Calculated properties

Formula; Symmetry; Theory; Net moment [μB/atom]
Pt₄AgIn₅; P3m1; DFT-r2SCAN; 0.00